At the r²SCAN ΔSCF on r²SCAN+rVV10 geometries level, a surface Zn atom (bonded to 4 O; 1.3 Å below the adsorbate-free surface's top heavy atom; Zn-O 1.96 to 2.02 Å; one of 2 alike) beside the adsorbed product of the step O-H* + O-GaMe2* → (O)2GaMe* + CH4 (earlier: GaMe3 binds at O-H and loses Me as CH4) on hydroxylated wurtzite ZnO(0001), with 5.6 bridging OH per nm² (coverage 0.92 per nm²) (remark: its lab check passed, but had no case like this; the slab has an unscreened polarization field; the product may have lower forms) shows a ΔBE_final(Zn 2p3/2) vs. substrate peak of 0.16 eV.